| Compound | Space group | Case | Theory | Remark | Result |
|---|---|---|---|---|---|
| α-Al2O3 | R-3c | La on Al's site next to Zr on Al's site, charge +2, spin 1/2, about C1 symmetry, nucleus: O with 4 Al at 1.85 to 1.97 Å, 2.58 Å from the atom with the most spin | r2SCAN on HSE06 geometries | - | electric quadrupole interaction constant eQV_zz/h of O-17 1.93 MHz; net spin within the atom's Voronoi cell 0.035 electrons |
| m-HfO2 | - | nearest-neighbor La_Hf–S_O pair, charge 0, spin 1/2, on the O site with 3 Hf at a mean 2.08 Å, about C1 symmetry, nucleus: O with 3 Hf at 2.09 to 2.23 Å and 1 La at 2.42 Å, 3.01 Å from the atom with the most spin | r2SCAN on HSE06 geometries | this charge is never the stable one | electric quadrupole interaction constant eQV_zz/h of O-17 0.88 MHz; net spin within the atom's Voronoi cell 0.028 electrons |
| monoclinic ZrO2 | P2_1/c | nearest-neighbor Mg_Zr–Nb_Zr pair, charge -2, spin 1/2, about C1 symmetry, nucleus: O with 3 Zr at 2.15 to 2.26 Å and 1 Nb at 2.21 Å, 2.21 Å from the atom with the most spin | r2SCAN on HSE06 geometries | - | electric quadrupole interaction constant eQV_zz/h of O-17 -0.81 MHz; net spin within the atom's Voronoi cell 0.026 electrons |
| C-type Y2O3 | - | nearest-neighbor N_O–N_O pair, charge +3, spin 1/2, about C1 symmetry, nucleus: O with 4 Y at 2.27 to 2.33 Å, 2.96 Å from the atom with the most spin | r2SCAN on HSE06 geometries | - | electric quadrupole interaction constant eQV_zz/h of O-17 1.18 MHz; net spin within the atom's Voronoi cell 0.007 electrons |
| HfSiO4 | I4_1/amd | nearest-neighbor Al_Si–Ti_Hf pair, charge 0, spin 1/2, about Cs symmetry, nucleus: O with 1 Si at 1.63 Å and 2 Hf at 2.11 to 2.29 Å, 2.85 Å from the atom with the most spin, mean of 2 alike | PBEsol on HSE06 geometries | the sign means little, as η is near 1 | electric quadrupole interaction constant eQV_zz/h of O-17 2.34 MHz |
| α-quartz SiO2 | - | nearest-neighbor Ga_Si–Cu_i pair, charge -1, spin 1/2, about C1 symmetry, nucleus: O with 1 Si at 1.60 Å, 1 Ga at 1.85 Å and 1 Cu at 1.96 Å, 1.96 Å from the atom with the most spin | PBEsol on HSE06 geometries | this charge is never the stable one; the sign means little, as η is near 1 | electric quadrupole interaction constant eQV_zz/h of O-17 -3.87 MHz |
| HfZrO4 (hafnium zirconium oxide) | Pc | nearest-neighbor F_O–W_Hf pair, polar orthorhombic phase, Hf and Zr in alternate (001) planes, charge -1, spin 1, on the O site with 2 Hf and 1 Zr at a mean 2.11 Å, about C1 symmetry, nucleus: O with 2 Zr at 2.13 to 2.25 Å, 1 W at 2.15 Å and 1 Hf at 2.21 Å, 2.15 Å from the atom with the most spin | r2SCAN on HSE06 geometries | - | electric quadrupole interaction constant eQV_zz/h of O-17 1.36 MHz; net spin within the atom's Voronoi cell 0.086 electrons |